First-principles data

compound & space group & system & theory & remark & formation enthalpy [eV] \\
\hline
MgLa2Sn9 & P4/mmm & neutral Sn vacancy (site 1 of 4), 24-atom cell, from the pure elements & PET-OMAD-S (machine-learned potential) & - & 0.45 \\
orthorhombic Ti$_3$VC$_3$ & No. 63 & Ti$_{i}^{×}$, 28-atom cell, from the pure elements & PET-OMat-S (machine-learned potential) & - & 2.65 \\
W3VS6Se2 & Imm2 & neutral S-on-Se antisite, 24-atom cell, from the pure elements & HSE06+D3(BJ) & doubtful: it includes the strain energy of another functional's geometry & -0.50 \\
triclinic InGa$_6$Sb$_7$ & No. 1 & Va$_{Ga}^{×}$ (site 1 of 6), 28-atom cell, from the pure elements & r2SCAN & - & 2.38 \\
trigonal In$_4$N$_2$PAs & No. 156 & Va$_{N}^{×}$ (site 2 of 2), 32-atom cell, from the pure elements & LDA & - & 0.90 \\
tetragonal CdSnS$_2$ & No. 123 & Va$_{Sn}^{×}$, 32-atom cell, from the pure elements & PET-OMat-S (machine-learned potential) & doubtful: it includes the strain energy of another functional's geometry & 0.07 \\
monoclinic ZrAl$_3$ & No. 12 & Zr$_{Al}^{×}$ (site 3 of 3), 32-atom cell, Al-rich & PBEsol & doubtful: it relaxed to a cell whose proportions differ from the given one's by over 8% & 2.67 \\
tetragonal Ca$_5$Ge$_3$H & No. 140 & H$_{i}^{×}$, 36-atom cell, from the pure elements & PBEsol & doubtful: it relaxed to a cell whose proportions differ from the given one's by over 8% & -0.27 \\
trigonal Ni$_2$AuInSb & No. 156 & Ni$_{i}^{×}$, 45-atom cell, from the pure elements & PET-OMat-S (machine-learned potential) & - & 0.12 \\
monoclinic Hf$_4$SnSe$_9$Te & No. 8 & Sn$_{Hf}^{×}$ (site 1 of 4), 30-atom cell, from the pure elements & r²SCAN+rVV10 & doubtful: it includes the strain energy of another functional's geometry & 3.66 \\
Sc3AlN4 & P2/m & neutral N vacancy (site 6 of 6), 32-atom cell, from the pure elements & r2SCAN & - & 4.48 \\
Sr2MgGa3Sn4 & C222 & neutral Sn vacancy (site 2 of 3), 30-atom cell, from the pure elements & r2SCAN & doubtful & 0.14 \\